Within ωB97X-D3(BJ), gaseous B(SH) (name: (sulfanyl)boron) is found to have a q<sub>Hirshfeld</sub>(B) of -0.05 e and a Hirshfeld charge on the SH ligand of 0.05 e.